{"compound": "NbSb2 (niobium diantimonide)", "space_group": "C2/m, monoclinic", "method": "r2SCAN", "states at Fermi level with spin-orbit coupling [per eV per atom]": 0.12}
{"compound": "dhcp palladium", "space_group": "P63/mmc, hexagonal", "method": "r2SCAN", "Curie temperature [K]": 416, "mean field temperature [K]": 491, "Curie Weiss temperature [K]": 490, "magnon bandwidth [meV]": 863, "expt.": "Pd (fcc, Fm-3m): Curie-Weiss temperature = -228 K (from high-temperature Curie-Weiss fit)"}
{"compound": "GdYAl6", "space_group": "P-6m2, hexagonal", "method": "r2SCAN", "electrons per atom (filled shells, Gd 5d)": 2.6, "band centre from the Fermi level (filled shells, Gd 5d) [eV]": -2.14, "electrons per atom (filled shells, Gd 4f)": 7.0, "band centre from the Fermi level (filled shells, Gd 4f) [eV]": -5.05, "electrons per atom (filled shells, Y 4d)": 2.4, "band centre from the Fermi level (filled shells, Y 4d) [eV]": -2.07}
{"compound": "LiAgCaI4", "space_group": "Imma", "method": "r2SCAN+rVV10", "mean Bader basin volume (Li) [Å³]": 4.3, "mean Bader basin volume (Ag) [Å³]": 25.8, "mean Bader basin volume (Ca) [Å³]": 14.5, "mean Bader basin volume (I) [Å³]": 49.4}